SiF4 adsorbed on bare β-Si3N4(0001), coverage 0.67 per nm², intact by ωB97M-V//r2SCAN+rVV10 (remark: not checked against measurements; partly dissociated, with a bond stretched by over 18%; the surface is metastable, as it has a lower form; at best metastable, as a reacted form is lower in r2SCAN+rVV10) => adsorption energy, defined as E(adsorbate/surface) − E(surface) − E(free adsorbate) -0.96 eV
RuOF<sub>4</sub> on CH<sub>3</sub>-precovered Ru(0001) (5.9 CH<sub>3</sub>/nm²), 1.02 nm² of surface per periodic cell by rev-vdW-DF2 (remark: this method missed its lab check on clean surfaces) => energy of adsorption (negative = exothermic) -4.34 eV, coverage-induced change in adsorption energy from the clean surface (positive if weaker) 0.27 eV
CH<sub>3</sub>(ads) on Ir(211) with an initial EtCp coverage of 1.6 per nm², 1.82 nm² of surface per periodic cell by optB88-vdW//rev-vdW-DF2 (remark: the same calculation in rev-vdW-DF2 missed its lab check on clean surfaces) => energy of adsorption (negative = exothermic) -2.51 eV
SiF3N(CH3)2 adsorbed on Ni/Si-terminated NiSi(010) (axes b < a < c) by r2SCAN+rVV10//rev-vdW-DF2 (remark: the same calculation in rev-vdW-DF2 missed its lab check) => energy of adsorption (negative = exothermic) -0.80 eV, formation energy relative to CH<sub>4</sub>(g), NH<sub>3</sub>(g), SiH<sub>4</sub>(g), HF(g) and H<sub>2</sub>(g) -3.45 eV
O2 adsorbed on α-cristobalite SiO2(101) with 4.9 Cl per nm², coverage 0.61 per nm², intact by rev-vdW-DF2//r2SCAN+rVV10 (remark: not checked against measurements) => adsorption energy, defined as E(adsorbate/surface) − E(surface) − E(free adsorbate) -0.10 eV
WF<sub>6</sub> on a 2×2 GaAs(100) surface terminated in As dimers, one H per dimer, molecularly adsorbed at 0.78 per nm² by HSE06-D3//r2SCAN+rVV10 (remark: not checked against measurements) => adsorption energy, defined as E(adsorbate/surface) − E(surface) − E(free adsorbate) -0.52 eV
iPrOH adsorbed on bare monoclinic HfO2(001), molecularly adsorbed at 0.95 per nm² by HSE06-D3//r2SCAN+rVV10 (remark: the surface is metastable, as it has a lower form; at best metastable, as a reacted form is lower in r2SCAN+rVV10; a bond of the surface opens) => adsorption energy, defined as E(adsorbate/surface) − E(surface) − E(free adsorbate) -2.40 eV
Co(acac)3 adsorbed on Co(0001), acac: acetylacetonate by RPBE//rev-vdW-DF2 (remark: the same calculation in rev-vdW-DF2 missed its lab check) => energy of adsorption (negative = exothermic) 1.96 eV, formation energy referenced to solid Co and gas-phase CH<sub>4</sub>, H<sub>2</sub>O and H<sub>2</sub> 21.10 eV
Al(CH3CH(CH2)CH3)2(Me-amd) adsorbed on Al-terminated NiAl(100), Me-amd: N,N'-dimethylacetamidinate by r2SCAN+rVV10//rev-vdW-DF2 (remark: the same calculation in rev-vdW-DF2 missed its lab check; some starts fell apart, so it may be short-lived) => energy of adsorption (negative = exothermic) -3.36 eV, formation energy referenced to solid Al and gas-phase CH<sub>4</sub>, NH<sub>3</sub> and H<sub>2</sub> 6.28 eV
ZnEt2 adsorbed on Ge(100)-(2×1), with one SH and one H on each dimer, and every SH on the same side of the row, molecularly adsorbed at 0.78 per nm² by rev-vdW-DF2//r2SCAN+rVV10 (remark: not checked against measurements; at best metastable, as a reacted form is lower in r2SCAN+rVV10) => adsorption energy, defined as E(adsorbate/surface) − E(surface) − E(free adsorbate) -0.55 eV
Si(OEt)4 adsorbed on a free monolayer of MoS2, with one top S in 16 missing, molecularly adsorbed at 0.72 per nm² by HSE06-D3//r2SCAN+rVV10 (remark: not checked against measurements) => adsorption energy, defined as E(adsorbate/surface) − E(surface) − E(free adsorbate) -1.06 eV
H<sub>2</sub> on CH<sub>2</sub>CHCH<sub>2</sub>-precovered Mo(321) (2.7 CH<sub>2</sub>CHCH<sub>2</sub>/nm²), 1.11 nm² of surface per periodic cell by rev-vdW-DF2 (remark: this method missed its lab check on clean surfaces) => energy of adsorption (negative = exothermic) -0.22 eV